First-principles data

r2SCAN meta-GGA gives Ti2TaZnC2 (P6_3/mmc, hexagonal) a formation enthalpy of -0.7 eV/atom.

DFT (PBE) predicts that Cs3Bi (P6_3/mmc, hexagonal) has a formation enthalpy of -0.4 eV/atom.

r²SCANh predicts that Mg2TiNb8O16 (P2, monoclinic) has a formation enthalpy of -2.8 eV/atom.

r2SCAN meta-GGA gives SrPbGeO4 (P2_12_12_1, orthorhombic) a formation enthalpy of -2.2 eV/atom.

r²SCAN+rVV10 gives ScSi2O4(OH)3 (P1) a formation enthalpy of -2.5 eV/atom.

r2SCAN meta-GGA gives NdHg6As (P4/nmm, tetragonal) a formation enthalpy of -0.4 eV/atom.

r²SCAN+U gives BaCo2O3(CO3) (P1, triclinic) a formation enthalpy of -1.8 eV/atom.

r2SCAN meta-GGA gives TiFe6Ga2Ge4 (P6/mmm, hexagonal) a formation enthalpy of -0.2 eV/atom.

HSEsol predicts that BaTaSe3 (P6_3/mmc, hexagonal) has a formation enthalpy of -1.5 eV/atom.

r2SCAN meta-GGA gives ScAu8 (I4/mmm, tetragonal) a formation enthalpy of -0.3 eV/atom.

r²SCAN+rVV10 gives AuScP2Se6 (P-31c) a formation enthalpy of -0.5 eV/atom.

r²SCAN+rVV10 gives RbMnP (P4/nmm, tetragonal) a formation enthalpy of -0.7 eV/atom.

r²SCAN+rVV10 predicts that RbAlSb2 (P4_2/mnm, tetragonal) has a formation enthalpy of -0.4 eV/atom.

r2SCAN meta-GGA gives cubic Rb2TiF6 (Fm-3m, cubic) a formation enthalpy of -3.5 eV/atom.

r²SCAN+U predicts that SrLaCoO4 (C2/m) has a formation enthalpy of -2.7 eV/atom.

r2SCAN meta-GGA predicts that Zr3Cd (I4/mmm, tetragonal) has a formation enthalpy of -0.1 eV/atom.